Calculated properties

At the SevenNet-l3i5 (machine-learned potential) level, a neutral In monovacancy (site 5 of 6) in In₆AlP₄As₃ in No. 8 (42-atom simulation cell, with respect to the elemental phases) shows an E_f of 2.06 eV. According to r2SCAN+SOC, a neutral Ba vacancy in Ba2Ag3Al4Sn in P-4m2 (30-atom cell, from the pure elements) (remark: doubtful: it includes the strain energy of another functional's geometry) has an E_f of 3.26 eV. According to r2SCAN meta-GGA, neutral antisite Bi on the Te sublattice (site 1 of 2) in Y₄BiTe₃ in No. 139 (40-atom simulation cell, with respect to the elemental phases) has an E_f of 0.69 eV. At the vdW-DF2 level, a neutral Si vacancy (site 4 of 7) in PdNi7GeSi7 in Pm (32-atom cell, from the pure elements) (remark: doubtful: it includes the strain energy of another functional's geometry) shows an E_f of -0.15 eV. According to rVV10, neutral Cu in an interstitial position in Hf₂Ti₂S₅Se₃ in No. 6 (24-atom simulation cell, with respect to the elemental phases) has an E_f of 0.20 eV. At the DFT (PBEsol) level, neutral antisite Hg on the Li sublattice in Li₂HgBr₄ in No. 121 (35-atom simulation cell, with respect to the elemental phases) shows an E_f of 3.33 eV. At the r2SCAN meta-GGA level, a neutral S monovacancy in Li₃TaSSe₃ in No. 160 (32-atom simulation cell, with respect to the elemental phases) shows an E_f of 4.38 eV. According to r2SCAN meta-GGA, a neutral lattice vacancy (site 3 of 7) in Si in No. 17 (72-atom simulation cell, with respect to the elemental phases) has an E_f of 3.89 eV. According to r2SCAN+D3(BJ), neutral Li in an interstitial position in Cd₂SSe in No. 6 (24-atom simulation cell, with respect to the elemental phases) (remark: doubtful: it includes the strain energy of another functional's geometry) has an E_f of -0.37 eV. At the r2SCAN-L level, a neutral Te monovacancy (site 2 of 7) in Hg₄Zn₃Te₇ in No. 8 (42-atom simulation cell, with respect to the elemental phases) (remark: doubtful: it includes the strain energy of another functional's geometry) shows an E_f of 1.39 eV. At the HSE06 hybrid DFT level, a neutral Pt monovacancy in YPtPdIn in No. 164 (32-atom simulation cell, with respect to the elemental phases) (remark: doubtful: it includes the strain energy of another functional's geometry) shows an E_f of 2.05 eV. According to BEEF-vdW, neutral antisite Hf on the Te sublattice (site 4 of 4) in Hf₃TiSe₄Te₄ in No. 156 (36-atom simulation cell, with respect to the elemental phases) (remark: doubtful: it includes the strain energy of another functional's geometry) has an E_f of 3.27 eV. At the DFT-LDA level, neutral N in an interstitial position in ZrTiTe₄ in No. 10 (48-atom simulation cell, with respect to the elemental phases) (remark: doubtful: it includes the strain energy of another functional's geometry) shows an E_f of -0.53 eV. According to r2SCAN meta-GGA, a neutral Mg monovacancy in MgPd₄Zn₃ in No. 123 (32-atom simulation cell, with respect to the elemental phases) has an E_f of 2.05 eV. According to PET-OMat-S (machine-learned potential), a neutral Ga monovacancy (next to 8 Ga and 4 Hf) in Hf₂MoGa₅ in No. 139 (32-atom simulation cell, with respect to the elemental phases) has an E_f of 0.58 eV. According to r2SCAN+rVV10, a neutral Ni monovacancy (site 3 of 5) in Co₃Ni₅ in No. 25 (Co-rich limit, 32-atom supercell) (remark: doubtful: it includes the strain energy of another functional's geometry) has an E_f of 1.68 eV.